According to transition-state theory on HSE06-D3(BJ)//r²SCAN+rVV10, the reaction O-H* + HfCl4 → O-HfCl3* + HCl at a full inhibitor layer of 1,2,4-triazole (bound by triazole + OH* → C2H2N3* + H2O; 4.2 per nm²) on amorphous HfO2 with 6.7 OH per nm² (1.19 nm² cell, gas at 10 Pa) (remark: not checked against measurements; from a constrained structure, not a true saddle; one patch of a glass that a learned potential made; with estimated vibrations) has a log10 of the rate constant of the reaction from the adsorbed state in s⁻¹ (250 °C) of -13.9.